formula & theory & remark & energy of the substitutional C above the most stable state of C there [eV] & energy of the interstitial C above the most stable state of C there [eV] \\
\hline
carbon diffusion along the Σ5 (210)[001] symmetric tilt grain boundary in fcc iridium & RPBE & the same calculation in r2SCAN missed its lab check & 0.38 & 0.00 \\